Simulation summary

Calculations on rhombohedral MgLa2ZrO6 (space group R-3) (+1.5% (0001) biaxial strain) with BLYP yield a computed band gap Eg of 4.07 eV.